Computed values

trisilylamine adsorbed on fluorinated monoclinic HfO2(001), with 7.6 bridging F per nm² (undissociated, 0.95 molecules/nm²) was studied in r²SCAN+rVV10 (remark: not checked against measurements; one of several forms of this termination; the surface is metastable, as it has a lower form; at best metastable, as a reacted form is lower in r2SCAN+rVV10), where its adsorption energy (negative if bound) equals -1.00 eV.
α-quartz SiO₂(0001) (9.7 geminal silanols per nm²) with adsorbed NH (undissociated, 0.70 molecules/nm²) was studied in HSE06-D3//r²SCAN+rVV10 (remark: the same calculation in r2SCAN+rVV10 missed its lab check; at best metastable, as a reacted form is lower in r2SCAN+rVV10), where its adsorption energy (negative if bound) equals -0.35 eV.
tricarbonyl(2,3-dimethylbutadiene)ruthenium adsorbed on Si(100)-(2×1), with one Cl on each dimer atom (undissociated, 0.85 molecules/nm²) was studied in HSE06-D3//r²SCAN+rVV10 (remark: not checked against measurements), where its adsorption energy (negative if bound) equals -0.56 eV.
Within rev-vdW-DF2, N₂ adsorbed on the Mo(110) surface precovered with 23.2 × 10^14 B atoms/cm² (cell cross-section 1.12 nm^2) (remark: this method missed its lab check on clean surfaces) is found to have an adsorption energy (negative if bound) of -0.51 eV and a change in adsorption energy from the clean surface (positive if weaker) of 1.10 eV.